We ran r2SCAN+D4 on C₉H₃Cl₂NO₂S in C2/c (external pressure of 4.5 GPa) and found that its average electron effective mass is 3.19 m_0.
We ran PBEsol on TiV3In2Ge2 in P3m1 and found that its electronic DOS in a window of about ±0.2 eV centered on the Fermi energy is 0.847 states/eV per atom.
We ran PET-MAD-S 1.6 (machine-learned potential) on Ta2SnTe3S3 in Cm (remark: doubtful: it includes the strain energy of another functional's geometry) and found that its heat of formation is -0.64 eV/atom.
We ran r²SCAN on AlGa₂Te₄ in C2 (remark: doubtful: it includes the strain energy of another functional's geometry) and found that its energy relative to the ordered I4̄2m structure is 34.70 meV per atom.